Computed values

Formula	Space group	Theory	Result
RbYbInTe₃	Cmcm, No. 63	r2SCAN+rVV10	partial DOS of Yb 5d states at EF per eV and Yb atom 0.023; partial DOS of Yb 4f states at EF per eV and Yb atom 2.86; partial DOS of In 5s states at EF per eV and In atom 0.12; partial DOS of In 5p states at EF per eV and In atom 0.041; partial DOS of Te 5s states at EF per eV and Te atom 0.006; partial DOS of Te 5p states at EF per eV and Te atom 0.050
ScHf4Zr4	I4/mmm	r2SCAN	partial DOS of Sc 3d states at EF per eV and Sc atom 1.36; partial DOS of Hf 5d states at EF per eV and Hf atom 1.07; partial DOS of Zr 4d states at EF per eV and Zr atom 1.20
Zr₄Fe₄Si₇	I4/mmm, No. 139	r2SCAN	partial DOS of Zr 4d states at EF per eV and Zr atom 0.54; partial DOS of Fe 3d states at EF per eV and Fe atom 0.62; partial DOS of Si 3p states at EF per eV and Si atom 0.093
Y₂Au₅Ga₃	Cmc2₁, No. 36	r2SCAN	partial DOS of Y 4d states at EF per eV and Y atom 0.66; partial DOS of Au 5d states at EF per eV and Au atom 0.10; partial DOS of Ga 4s states at EF per eV and Ga atom 0.060; partial DOS of Ga 4p states at EF per eV and Ga atom 0.48